Simulation summary

cubic TiNiCuAl(110) (F-43m, #216), 6.2 Å film
functional: DFT (LDA)
calculated band gap: 0.00 eV

tetragonal Y2RhAl4Ge2(101) (I4/mmm, #139), 8.1 Å film
functional: HISS
calculated band gap: 0.00 eV

ScAsTe, (010) film, about 8 Å thick (on the ordered crystal's own axes), with Bi for the outermost As
functional: hybrid DFT (HSE06)
calculated band gap: 0.00 eV

tetragonal ordered In0.6Ga0.4P(100) (I-4m2, #119), 6.0 Å film
functional: hybrid DFT (HSE06)
calculated band gap: 1.06 eV

trigonal Al3NiPt (P3m1, #156)
functional: DFT (PBEsol)
calculated band gap: 0.00 eV

tetragonal AgBiF4 (I41md, #109)
functional: DFT (LDA)
calculated band gap: 2.66 eV

orthorhombic ordered MgMo0.25W0.75N2 (Imm2, #44)
functional: evGW0@PBEsol
calculated band gap: 1.45 eV

trigonal Ta2Nb (P-3m1, #164)
functional: SCAN
calculated band gap: 0.00 eV

BaPbTi2O6 (Pmm2)
functional: HISS
calculated band gap: 3.73 eV

Na2US3 (C2/m), (010) surface, 11.9 Å film
functional: hybrid DFT (HSE06)
calculated band gap: 2.05 eV

orthorhombic KNa2P(100) (Pmmn, #59), 4.9 Å film
functional: evGW0@r2SCAN
calculated band gap: 1.61 eV

orthorhombic FeNi5(010) (Cmmm, #65), 5.2 Å film
functional: DFT (PBEsol)
calculated band gap: 0.00 eV